PET-OMat-S (machine-learned potential) gives defect chalcopyrite MnGa2Se4 (biaxial ε∥ = -3.6%, (001) plane) a lowest optical phonon at the zone centre (negative if imaginary) of 66.96 cm⁻¹.